Calculated properties

r2SCAN+rVV10 predicts that the etch step *GaF3 + HF(g) → *GaF3-F + H (on 1 O) (HF splitting its H-F bond) on fluorinated β-Ga2O3(010), with 2.9 terminal F and 8.7 bridging F per nm² (cell area 1.37 nm²) (remark: the surface is metastable, as it has a lower form) has a bond length d_Ga–F in the product for the bond formed in the reaction of 1.75 Å.